First-principles data

At the DFT (r2SCAN) level, the (114) surface of AgInGeS4 (I-4) shows a surface energy of 0.57 J/m2.
According to r²SCAN+U, Cu3 Mg16 O19 (P1, no. 1) (remark: the magnetic order is undecided) has a largest atomic moment of 0.69 μB and a lead of parallel spins over the best other order of 0.0 meV per magnetic atom.
At the hybrid DFT (HSE06) level, Ba4 O7 W1 (P2_1/c, no. 14) shows a net moment of 0.00 μB/atom.
According to r²SCAN+rVV10, Reuss's bound at 300 K, I6 Sn1 V2 (P-31m, no. 162) has a Reuss bulk modulus at 300 K by r2SCAN of 13.6 GPa.
According to DFT (r2SCAN), Bi6 Cs1 Hf15 N12 (P-31m, no. 162) has a volume of 17.9 Å³/atom.
According to DFT (r2SCAN), CaHf7S12 (C2/m) has a density of 6.56 g/cm³, an energy above competing phases of 5 meV/atom, a cohesive energy of 5.95 eV/atom and a states at Fermi level of 0.45 per eV per atom.
Experiment gives Al1 Bi1 O3 (perovskite, R3c) a density of 8.201 g/cm³ (from unit-cell volume). At the DFT (r2SCAN) level, Al1 Bi1 O3 (Pmc2_1, no. 26) shows a density of 8.06 g/cm³, an energy above competing phases of 59 meV/atom and a cohesive energy of 5.14 eV/atom.
According to r²SCANh, Br1 Cd2 P1 S2 Zn2 (P222_1, no. 17) has a calculated band gap of 2.21 eV.
According to DD-r²SCANH, Ca4MgS5 (I4/m) has an excess of the least direct gap over the band gap by DD-r2SCANH of 0.54 eV.
According to DFT (PBEsol), Ca8 Cs1 Ga9 O42 Si6 Ta2 Te1 (C2, no. 5) has an energy of formation of -2.57 eV/atom.
According to DFT (r2SCAN), S2 Sc2 Te1 (Fddd, no. 70) has a volume of 24.5 Å³/atom.
As measured, N1 Na1 O3 (R-3c) has a cohesive energy of 1795.4 kJ/mol (enthalpy of atomisation at 298.15 K). As measured, N1 Na1 O3 (soda niter, R-3c) has a density of 2.261 g/cm³ (from X-ray cell). According to r²SCAN+rVV10, N1 Na1 O3 (R-3, no. 148) has a density of 2.29 g/cm³, an energy above competing phases of 77 meV/atom and a cohesive energy of 3.87 eV/atom.
At the DFT (r2SCAN) level, the (001) surface of Ba5Sr2O5(O2)2 (I4/mmm) shows an adsorption energy of H2O of -0.48 eV.
At the hybrid DFT (HSE06) level, K2 O3 Sn2 (Pmna, no. 53) shows a calculated band gap of 1.51 eV.
At the a fit to the RPA's screening (on r²SCAN's bands) level, O12 Pb3 Ti1 Zr2 (Pc, no. 7) shows an inverse range of the screening of 1.38 Å⁻¹.
At the DFT (r2SCAN) level, NaY4C3 (P63/mmc) (remark: the magnetic order is undecided) shows a largest atomic moment of 0.40 μB, a magnetisation of 0.04 T, a size of the spin polarisation at Fermi level of 29 % and a lead of parallel spins over the best other order of 1 meV per magnetic atom.
According to r²SCAN+rVV10, Cr1 Sn1 Te2 (R-3m, no. 166) has a shear modulus of 30 GPa and a Young's modulus of 76 GPa.
According to r²SCAN, for its lowest face, Ba1 Fe1 Ge2 Mn4 Sb1 (P4/nmm, no. 129) has a surface energy of 0.62 J/m² and a work function of 1.37 eV.
At the DFT (r2SCAN) level, a (10-11)-oriented surface of D019 LaAl3 shows a work function of 3.86 eV.
At the r²SCAN+rVV10 level, Ra2PdHO2 (Immm) shows a shear modulus of 38 GPa and a Young's modulus of 99 GPa.
At the DFT (r2SCAN) level, Li1 Mg1 N2 Y1 (P3m1, no. 156) shows a shear modulus of 103 GPa and a Young's modulus of 246 GPa.
According to r²SCAN+U, Ag1 Ba4 Mo5 O20 (P-1, no. 2) has a volume of 16.1 Å³/atom.
At the r²SCAN+rVV10 level, Cd1 Cu1 Mg1 S4 Tl1 (I-4, no. 82) shows a volume of 22.8 Å³/atom.
At the DFT (r2SCAN) level, Mo2 Nb7 O9 (P4/mmm, no. 123) shows a density of 7.38 g/cm³, a cohesive energy of 6.59 eV/atom and a states at Fermi level of 0.278 per eV per atom.